First-principles data

tetradymite-type Bi2SeTe2; r²SCAN+D3(BJ); density: 7.584 g/cm³; mean distance to the nearest neighbour: 3.052 Å; lattice constant a: 4.303 Å; lattice constant c: 30.82 Å; shortest distance from Bi to another atom: 3.042 Å [experiment: density 7.5 g/cm³ (kawazulite), a = 4.298 Å (tetradymite type)]
MnNi2Si in P42/mmc; PW91 (remark: not the ground state; doubtful: the average over energy may be far from the value at the Fermi level itself, and can even change the other way); density of states within about 0.4 eV of the Fermi level: 0.697 states/eV per atom
InLiO in P4/mmm; GGA-PBEsol (remark: without LO-TO splitting); highest zone-center phonon: 369 cm-1
BaAl2PbO6 in I-42m; MACE-MPA-0+D3(BJ) (machine-learned potential); volume: 11 Å³/atom